Computed values

[r2SCAN+rVV10] MoWS₄ (P-6m2, hexagonal): mean Bader atomic volume of tungsten = 12.7 Å³, mean Bader atomic volume of molybdenum = 12.4 Å³, mean Bader atomic volume of sulfur = 20.9 Å³
[r²SCAN] U₃MgK₄N₈ (R-3m, rhombohedral): E_form = -1.06 eV/atom
[r2SCAN+rVV10 shifted to the HSE06 gap] PtN₂H₈O₂Cl₂ (P2₁/m, monoclinic): RI at 589 nm (along b) = 1.76, refractive index at 589 nm in a direction 15° from the a axis = 1.90, refractive index at 589 nm at 14° to the c axis = 1.95
[r2SCAN shifted to the HSE06 gap+SOC] PaLiN₂ (I4₁/amd, tetragonal): theoretical onset–gap separation (E_onset − E_gap) = 0.19 eV, direct absorption onset at α = 10 μm⁻¹ = 3.32 eV, α at 589 nm (direct transitions only) = 0.00 per μm, ideal solar cell efficiency for a 0.5 μm thick absorber with direct absorption only = 10.0 %
[r2SCAN+rVV10] UPbK₂S₄ (P2/m, monoclinic): n-type DOS effective mass = 4.4 m_e, effective density of states at the conduction band edge at 300 K = 2.3e+20 cm^-3, spacing of the two lowest conduction bands in the spin channel of the CBM = 0.07 eV, hole eff. mass = 2.6 m_e, hole DOS mass mdh = 5.4 m_e, valence band effective density of states Nv at 300 K = 3.2e+20 cm^-3
[r2SCAN+rVV10] KNaPt(CN)₄·3H₂O (Cc, monoclinic): closest O–H contact distance = 0.97 Å, closest C–N contact distance = 1.16 Å, closest Pt–C contact distance = 1.98 Å, closest Na–O contact distance = 2.35 Å, closest K–O contact distance = 2.75 Å
[r²SCAN] SnInBa (P6₃/mmc, hexagonal): imaginary part of the interband dielectric function at 3 eV = 12, imaginary part of the interband dielectric function at 5 eV = 5.4
[r²SCAN] Pd₁₀SrBa (Pmmm, orthorhombic): optical absorption per unit volume of a small spherical particle in water between 400 and 700 nm = 19 μm²/μm³, optical absorption per unit volume of a small spherical particle in water between 700 and 1350 nm = 4.6 μm²/μm³